Calculated properties

Task: estimate the ωB97M-V/SMD//B3LYP-D4 result for the second transition state in the aqueous cleavage of the Si-N bond of Si(OSi(OH)3)(OH)2-NHSiH3 (a cluster model of nitride with silica on it) by water (3 further explicit waters, in pure water, associative path; at this point: 2 H transfers).
Answer: Wiberg index of the scissile Si–N bond to the leaving group 0.43, IAO charge on the central Si atom 1.86 e and leaving N atom charge (IAO) -0.94 e

Q: What does ωB97M-V/SMD//B3LYP-D4 give for the second transition state in the aqueous cleavage of the Si-N bond of Si(NH2)3-N(CH3)SiH3 (a cluster model of SiCN) by HF (3 further explicit waters, etchant at 1 mol/L, associative path; at this point: H transfer)?
A: The Wiberg index of the scissile Si–N bond to the leaving group is 0.55, the IAO charge on the central Si atom is 1.76 e and the leaving N atom charge (IAO) is -0.87 e.

Q: What does ωB97M-V/SMD//B3LYP-D4 give for the fourth transition state in the aqueous cleavage of the Si-N bond of SiF3-N(SiH3)2 (a cluster model of silicon nitride) by HCl (3 further explicit waters, etchant at 1 mol/L, its parts already together, associative path; at this point: Si-Cl forms and H transfer)?
A: The Wiberg index of the scissile Si–N bond to the leaving group is 0.46, the IAO charge on the central Si atom is 1.96 e, the leaving N atom charge (IAO) is -1.08 e and the Si-Cl Wiberg bond order (forming bond) is 0.13.

Task: estimate the ωB97M-V/SMD//B3LYP-D4 result for the third saddle point on the path by which H₃PO₄ cleaves the Si–N bond of the silicon nitride model compound Si(NH₂)₃-NH₂ in water (3 further explicit waters, etchant at 1 mol/L, associative path; at this point: Si-O forms).
Answer: Wiberg index of the scissile Si–N bond to the leaving group 0.50, IAO charge on the central Si atom 1.74 e, leaving N atom charge (IAO) -0.76 e and Si-O Wiberg bond order (forming bond) 0.17

Q: What does ωB97M-V/SMD//B3LYP-D4 give for the third transition state in the aqueous cleavage of the Si-N bond of Si(NHSiH3)2(NH2)-NH2 (a cluster model of silicon nitride) by F⁻ (3 further explicit waters, etchant at 1 mol/L, associative path; at this point: Si-N breaks)?
A: The Wiberg index of the scissile Si–N bond to the leaving group is 0.14, the IAO charge on the central Si atom is 1.81 e and the leaving N atom charge (IAO) is -0.84 e.

Q: What does ωB97M-V/SMD//B3LYP-D4 give for the third transition state in the aqueous cleavage of the Si-N bond of SiF3-NHSiH3 (a cluster model of silicon nitride) by water (3 further explicit waters, in pure water, associative path; at this point: H transfer)?
A: The Wiberg index of the scissile Si–N bond to the leaving group is 0.62, the IAO charge on the central Si atom is 1.98 e and the leaving N atom charge (IAO) is -1.09 e.

Q: What does ωB97M-V/SMD//B3LYP-D4 give for the second intermediate in the aqueous cleavage of the Si-N bond of Si(NH2)3-NHSi(CH3)3 (a cluster model of SiCN) by F⁻ (3 further explicit waters, etchant at 1 mol/L, associative path; at this point: adduct)?
A: The Wiberg index of the scissile Si–N bond to the leaving group is 0.41, the IAO charge on the central Si atom is 1.75 e, the leaving N atom charge (IAO) is -0.94 e and the Wiberg index of the Si–F bond just formed is 0.46.

Task: estimate the ωB97M-V/SMD//B3LYP-D4 result for the third transition state in the aqueous cleavage of the Si-N bond of Si(NHSiH3)3-NH2 (a cluster model of silicon nitride) by HF with H3O⁺ (3 further explicit waters, etchant at 1 mol/L, its parts already together, associative path; at this point: Si-N breaks).
Answer: Wiberg index of the scissile Si–N bond to the leaving group 0.10, IAO charge on the central Si atom 1.83 e and leaving N atom charge (IAO) -0.85 e

Task: estimate the ωB97M-V/SMD//B3LYP-D4 result for the second transition state in the aqueous cleavage of the Si-N bond of Si(OSiH3)2(NH2)-NHSiH3 (a cluster model of silicon oxynitride) by water (helped by H3PO4) (3 further explicit waters, etchant at 1 mol/L, associative path; at this point: H transfer).
Answer: Wiberg index of the scissile Si–N bond to the leaving group 0.63, IAO charge on the central Si atom 1.82 e and leaving N atom charge (IAO) -1.06 e

Q: What does ωB97M-V/SMD//B3LYP-D4 give for the second intermediate in the aqueous cleavage of the Si-N bond of Si(NHSiH3)(OH)2-NHSiH3 (a cluster model of silicon nitride) by water (3 further explicit waters, in pure water, associative path; at this point: adduct)?
A: The Wiberg index of the scissile Si–N bond to the leaving group is 0.36, the IAO charge on the central Si atom is 1.81 e and the leaving N atom charge (IAO) is -0.93 e.

Task: estimate the ωB97M-V/SMD//B3LYP-D4 result for the first transition state in the aqueous cleavage of the Si-N bond of Si(NH2)2F-NHSiH3 (a cluster model of silicon nitride) by two HF (3 further explicit waters, etchant at 1 mol/L, its parts already together, associative path; at this point: Si-F forms and H transfer).
Answer: Wiberg index of the scissile Si–N bond to the leaving group 0.82, IAO charge on the central Si atom 1.89 e, leaving N atom charge (IAO) -1.20 e and Si-F Wiberg bond order (forming bond) 0.08

Q: What does ωB97M-V/SMD//B3LYP-D4 give for the first intermediate in the aqueous cleavage of the Si-N bond of Si(NH2)2(OH)-NHSiH3 (a cluster model of silicon nitride) by two HF (3 further explicit waters, etchant at 1 mol/L, its parts already together, associative path; at this point: adduct)?
A: The Wiberg index of the scissile Si–N bond to the leaving group is 0.68, the IAO charge on the central Si atom is 1.80 e, the leaving N atom charge (IAO) is -1.17 e and the Wiberg index of the Si–F bond just formed is 0.48.

Task: estimate the ωB97M-V/SMD//B3LYP-D4 result for the fourth intermediate in the aqueous cleavage of the Si-N bond of Si(NH2)F2-NH2 (a cluster model of silicon nitride) by F⁻ (3 further explicit waters, etchant at 1 mol/L, associative path; at this point: adduct).
Answer: Wiberg index of the scissile Si–N bond to the leaving group 0.39, IAO charge on the central Si atom 1.90 e, leaving N atom charge (IAO) -0.76 e and Wiberg index of the Si–O bond just formed 0.56

Task: estimate the ωB97M-V/SMD//B3LYP-D4 result for the fifth transition state in the aqueous cleavage of the Si-N bond of SiH2(NH2)-NHSiH3 (a cluster model of hydrogen-rich nitride or polysilazane) by F⁻ (3 further explicit waters, etchant at 1 mol/L, associative path; at this point: Si-N breaks).
Answer: Wiberg index of the scissile Si–N bond to the leaving group 0.21, IAO charge on the central Si atom 1.37 e and leaving N atom charge (IAO) -1.00 e

Task: estimate the ωB97M-V/SMD//B3LYP-D4 result for the first intermediate on the Si–N cleavage pathway for OH⁻ attack on the SiN_x model cluster SiF₃-N(SiH₃)₂ in water (3 further explicit waters, etchant at 1 mol/L, associative path; at this point: adduct).
Answer: Wiberg index of the scissile Si–N bond to the leaving group 0.70, IAO charge on the central Si atom 1.95 e, leaving N atom charge (IAO) -1.33 e and Wiberg index of the Si–O bond just formed 0.70

Q: What does ωB97M-V/SMD//B3LYP-D4 give for the sixth transition state in the aqueous cleavage of the Si-N bond of Si(NH2)2-NH in the ring Si(NH2)2NH(SiH2NH) (a cluster model of silicon nitride) by water (helped by H3PO4) (3 further explicit waters, etchant at 1 mol/L, associative path; at this point: Si-N breaks)?
A: The Wiberg index of the scissile Si–N bond to the leaving group is 0.19, the IAO charge on the central Si atom is 1.80 e and the leaving N atom charge (IAO) is -1.00 e.